Simulation summary

PET-MAD-S 1.6+D3(BJ) (machine-learned potential) gives a (11-20)-oriented surface of Sr2CaF6 [P-3m1] (slab thickness = 5.9 Å) an E_surf of 0.79 J/m2. HSE06 predicts that Sn2SiGeO8 [Immm] (remark: doubtful: it includes the strain energy of another functional's geometry) has an excess enthalpy over a mechanical mixture of Cmmm SnGeO4 and Cmmm SnSiO4 of 3.230 meV/atom. PBEsol gives Ta3Nb3C2N4 [Cm] a DOS near EF (about ±0.4 eV) of 0.334 states/eV per atom. PBEsol gives an isolated sheet of Ge3H (outermost H replaced by F) an electron affinity χ of 6.87 eV. PBEsol gives a neutral vacancy on the Nb sublattice in Hf3Nb2CN4 [R-3m] (40-atom cell, μi = μi(pure element)) a formation enthalpy of 2.64 eV. PBE+D3(BJ) predicts that an isolated sheet of MoTe2 [P21/m] (thickness 1 layer) has a cleavage energy Ecl of 0.58 J/m2. PBEsol predicts that Si4C2SnGe [I-4] has a transverse acoustic velocity vT in polycrystalline form of 4.316 km/s and a Debye temperature derived from elastic moduli of 567.7 K. optB88-vdW predicts that a substitutional C impurity at the B site in AlB2-type MoB2 (1-in-16 replacement) (remark: doubtful: it includes the strain energy of another functional's geometry) has a substitution energy E_sub of 1.89 eV.